{"formula": "SnGe", "sg": "P3m1, #156", "case": "neutral tin vacancy defect (site 1 of 4), 32-atom cell, Ge-rich", "xc": "DFT-PBE", "remark": "doubtful: it includes the strain energy of another functional's geometry", "formation energy [eV]": 1.44}
{"formula": "AlInN₂", "sg": "I4̄2d, #122", "case": "neutral aluminum antisite on the indium site, 32-atom cell, from the pure elements", "xc": "PW91", "remark": "doubtful: it includes the strain energy of another functional's geometry", "formation energy [eV]": -2.78}
{"formula": "delafossite CuAlO2", "sg": "R-3m", "case": "neutral Al-on-Cu antisite, under +0.8% of biaxial strain in the (0001) plane, 28-atom cell, from the pure elements", "xc": "DFT-r2SCAN", "remark": "doubtful: it includes the strain energy of another functional's geometry", "formation energy [eV]": -0.11}
{"formula": "W2MoSi6", "sg": "C222", "case": "neutral Mo vacancy, 36-atom cell, from the pure elements", "xc": "PET-OMat-S (machine-learned potential)", "formation energy [eV]": 2.80}
{"formula": "hexagonal diamond silicon", "sg": "P6₃/mmc, #194", "case": "neutral hydrogen at an interstitial site, 36-atom cell, from the pure elements", "xc": "DFT-PBEsol", "formation energy [eV]": 1.42}
{"formula": "Cd₂SeTe", "sg": "P4̄m2, #115", "case": "neutral cadmium antisite on the tellurium site, 32-atom cell, from the pure elements", "xc": "DFT (LDA)", "remark": "doubtful: it includes the strain energy of another functional's geometry", "formation energy [eV]": 2.69}
{"formula": "t-selenium", "case": "neutral selenium self-interstitial, 27-atom cell, from the pure elements", "xc": "PBE+D3(BJ)", "remark": "doubtful", "formation energy [eV]": 2.08}
{"formula": "AlIn₂N₃", "sg": "Cmc2₁, #36", "case": "neutral indium vacancy defect (site 2 of 2), 24-atom cell, from the pure elements", "xc": "DFT (LDA)", "remark": "doubtful: it includes the strain energy of another functional's geometry", "formation energy [eV]": 6.80}
{"formula": "Ga₆N₅P", "sg": "Cm, #8", "case": "neutral nitrogen vacancy defect (site 2 of 5), 24-atom cell, from the pure elements", "xc": "DFT-PBEsol", "formation energy [eV]": 2.78}
{"formula": "HfBe₅", "sg": "P6/mmm, #191", "case": "neutral beryllium vacancy defect (8-fold site), 54-atom cell, Be-rich", "xc": "DFT-PBE", "formation energy [eV]": 2.53}
{"formula": "Al₂Rh", "sg": "P4/mmm, #123", "case": "neutral aluminum vacancy defect, 24-atom cell, Al-rich", "xc": "DFT-r2SCAN", "formation energy [eV]": 1.72}
{"formula": "Al5PAs2Sb2", "sg": "Cm", "case": "neutral As-on-Al antisite (next to 3 As and 1 Sb), 30-atom cell, from the pure elements", "xc": "DFT-PBE", "formation energy [eV]": 1.92}
{"formula": "tetragonal PbTiO3", "sg": "P4mm", "case": "neutral Pb vacancy, 30-atom cell, from the pure elements", "xc": "DFT-PBEsol", "formation energy [eV]": 4.13}
{"formula": "Pb₂Ag₅O₆", "sg": "P3̄1m, #162", "case": "neutral oxygen vacancy defect, 26-atom cell, from the pure elements", "xc": "DFT (LDA)", "remark": "doubtful: it includes the strain energy of another functional's geometry", "formation energy [eV]": 2.65}
{"formula": "Ga₆PAs₃Sb₂", "sg": "P3m1, #156", "case": "neutral arsenic vacancy defect (site 1 of 3), 36-atom cell, from the pure elements", "xc": "DFT-PBE", "formation energy [eV]": 2.17}
{"formula": "Mo₃WSe₂Te₆", "sg": "P3m1, #156", "case": "neutral tellurium vacancy defect (site 3 of 6), 36-atom cell, from the pure elements", "xc": "DFT-PBE", "remark": "doubtful: it includes the strain energy of another functional's geometry", "formation energy [eV]": 2.16}
{"formula": "RhPt", "sg": "R-3m", "case": "neutral Pt vacancy, 32-atom cell, Pt-rich", "xc": "SevenNet-l3i5 (machine-learned potential)", "formation energy [eV]": 0.73}
{"formula": "AuSb₂GaTe₅", "sg": "P3m1, #156", "case": "neutral gallium vacancy defect, 36-atom cell, from the pure elements", "xc": "rVV10", "formation energy [eV]": 0.94}
{"formula": "Al₃InO₆", "sg": "R3, #146", "case": "neutral aluminum vacancy defect (site 2 of 3), 40-atom cell, from the pure elements", "xc": "RPBE", "remark": "doubtful: it includes the strain energy of another functional's geometry", "formation energy [eV]": 11.21}
{"formula": "In₂CuLiTe₄", "sg": "I4̄, #82", "case": "neutral indium antisite on the lithium site, under +2% of biaxial strain in the (001) plane, 32-atom cell, from the pure elements", "xc": "DFT-PBEsol", "remark": "doubtful", "formation energy [eV]": 2.45}
{"formula": "LiAlS2", "sg": "P3m1", "case": "neutral Li vacancy, 36-atom cell, from the pure elements", "xc": "PET-OMat-S+D3(BJ) (machine-learned potential)", "formation energy [eV]": 3.35}
{"formula": "Ga₂SeS", "sg": "P3m1, #156", "case": "neutral sulfur antisite on the selenium site (site 1 of 2), 32-atom cell, from the pure elements", "xc": "r2SCAN+D3(BJ)", "remark": "doubtful: it includes the strain energy of another functional's geometry", "formation energy [eV]": -0.32}
{"formula": "Na₃Cl₂I", "sg": "P3̄m1, #164", "case": "neutral sodium vacancy defect (next to 3 Cl and 3 I), 24-atom cell, from the pure elements", "xc": "SevenNet-0+D3(BJ) (machine-learned potential)", "formation energy [eV]": 3.06}
{"formula": "aluminum oxide", "sg": "R3̄, #148", "case": "neutral aluminum vacancy defect (site 2 of 3), 40-atom cell, Al-rich", "xc": "SCAN", "remark": "doubtful: it includes the strain energy of another functional's geometry", "formation energy [eV]": 13.71}
{"formula": "Sn₂GeSe₆", "sg": "C2/m, #12", "case": "neutral germanium antisite on the tin site, 27-atom cell, from the pure elements", "xc": "DFT-r2SCAN", "remark": "doubtful: it includes the strain energy of another functional's geometry", "formation energy [eV]": 0.85}
{"formula": "beta-MoGe2", "sg": "I4/mmm", "case": "neutral C interstitial, 27-atom cell, Ge-rich", "xc": "DFT-r2SCAN", "remark": "doubtful: it includes the strain energy of another functional's geometry", "formation energy [eV]": 3.48}
{"formula": "CrB-type nickel monoboride", "case": "neutral nickel vacancy defect, 24-atom cell, B-rich", "xc": "PET-MAD-S 1.6 (machine-learned potential)", "formation energy [eV]": 1.25}
{"formula": "aluminum nitride", "case": "neutral nitrogen vacancy defect, 36-atom cell, N-rich", "xc": "RPBE", "remark": "doubtful: it includes the strain energy of another functional's geometry", "formation energy [eV]": 5.98}
{"formula": "Al₅CuNi", "sg": "R3m, #160", "case": "neutral nickel antisite on the copper site, 28-atom cell, from the pure elements", "xc": "DFT-PBEsol", "formation energy [eV]": -0.58}
{"formula": "HgCsF₃", "sg": "P4/mmm, #123", "case": "neutral fluorine vacancy defect (site 1 of 2), under +2% of biaxial strain in the (001) plane, 30-atom cell, from the pure elements", "xc": "SevenNet-0 (machine-learned potential)", "formation energy [eV]": 2.65}
{"formula": "AlPS₂Se₂", "sg": "P4̄, #81", "case": "neutral phosphorus self-interstitial, 24-atom cell, from the pure elements", "xc": "PBE+D3", "remark": "doubtful: it includes the strain energy of another functional's geometry", "formation energy [eV]": 1.22}
{"formula": "Sc5Al3N8", "sg": "Cmm2", "case": "neutral Sc vacancy (site 3 of 4), 32-atom cell, from the pure elements", "xc": "DFT-PBE", "remark": "doubtful: it includes the strain energy of another functional's geometry", "formation energy [eV]": 8.76}